Simulation summary

Bi2Sb2Se3 [R-3m]
functional: vdW-DF-C09
cell volume per atom: 29.4 Å³/atom

Hg2GeSiAs4 [P1]
functional: PET-OMAD-S (machine-learned potential)
cell volume per atom: 24.7 Å³/atom

MnAu3 [Pm-3m]
functional: WC
remark: not the ground state
cell volume per atom: 16.9 Å³/atom

NbMoSe4 [P-3m1], uniaxial strain ∥ [11-20]: -3%
functional: r²SCAN+D3(BJ)
cell volume per atom: 20.9 Å³/atom

SrHOF [P63mc]
functional: r²SCAN
cell volume per atom: 13.3 Å³/atom

BaCa2NP [P4/mmm], at 4.5 GPa
functional: OFR2
cell volume per atom: 22.4 Å³/atom

SnBiTe3 [P2_1/m]
functional: PET-MAD-S 1.6 (machine-learned potential)
cell volume per atom: 35.4 Å³/atom

Si7Ge2Sn5 [R3m], (10-10)-plane biaxial strain: -2.4%
functional: GGA-PBEsol
cell volume per atom: 24.5 Å³/atom

KGaBr6 [P1]
functional: GGA-PBEsol
cell volume per atom: 36.5 Å³/atom

La2AgAs2O [C2/m]
functional: SevenNet-0 (machine-learned potential)
remark: doubtful: it relaxed to a cell whose proportions differ from the given one's by over 8%
cell volume per atom: 23.2 Å³/atom

Fe4Pt5Ni [P4/mmm]
functional: EAM (force field)
cell volume per atom: 12.8 Å³/atom

Xe [Im-3m]
functional: r²SCAN+D3(BJ)
cell volume per atom: 63.0 Å³/atom